According to AM05, Ba2CaReO6 (space group I4/m) (remark: doubtful: it includes the strain energy of another functional's geometry) has a heat of formation of -2.64 eV per atom.

At the rev-vdW-DF2 level, TaW6Ti (space group P4/mmm) shows a heat of formation of -0.08 eV per atom.

At the rev-vdW-DF2 level, MoZr2Se3Te3 (space group P3m1) shows a heat of formation of -0.74 eV per atom.

At the SCAN level, Ca4Ti3O10 (space group I4/mmm) (remark: doubtful: it includes the strain energy of another functional's geometry) shows a heat of formation of -3.46 eV per atom. As measured, Ca4Ti3O10 (Pbca) has a formation enthalpy of -5664.7 kJ/mol, or -3.4536 eV/atom (298 K).

At the SCAN level, AlGaNAs (space group Pmm2) (Pmm2 order with 22% unlike pairs) (remark: doubtful: it includes the strain energy of another functional's geometry) shows a heat of formation of -0.45 eV per atom.

According to r²SCAN, Sr2CuMnO3Se (space group P4/nmm) has a heat of formation of -2.22 eV per atom.

According to GGA-PBEsol, HfNbGaC (space group P-6m2) has a heat of formation of -0.73 eV per atom.

At the GGA-PBEsol level, Cd3Mg3S2Se4 (space group P3m1) shows a heat of formation of -0.92 eV per atom.